orthorhombic NaTaO3 (Pnma, #62), hydrogen at an interstitial site (H(i)) by r2SCAN, against HSE06's band edges -> E_f(H_i⁺) at the VBM referenced to H2(g) -2.09 eV